{"formula": "BeCdTe2", "sg": "Pna2_1", "xc": "r2SCAN+rVV10 and r2SCAN", "11 component of the elastic stiffness tensor in Voigt notation [GPa]": 81.4, "12 component of the elastic stiffness tensor in Voigt notation [GPa]": 37.9, "13 component of the elastic stiffness tensor in Voigt notation [GPa]": 27.0, "22 component of the elastic stiffness tensor in Voigt notation [GPa]": 86.3, "23 component of the elastic stiffness tensor in Voigt notation [GPa]": 30.1, "33 component of the elastic stiffness tensor in Voigt notation [GPa]": 101}
{"formula": "Ni3Ag4Sb2O10", "sg": "C2/m", "case": "at 600 K", "xc": "r2SCAN+U", "a-axis κ_ph within one 100 nm crystallite [W m-1 K-1]": 3.9, "lattice thermal conductivity along the b axis within a single 100 nm grain [W m-1 K-1]": 3.4, "κ_L ∥ c (within one 100 nm grain) [W m-1 K-1]": 5.1}